DFT results

Formula	Symmetry	Theory	Atomic volume [Å³ per atom]
LaCsTe₂	P6₃/mmc	DFT (PBE)	44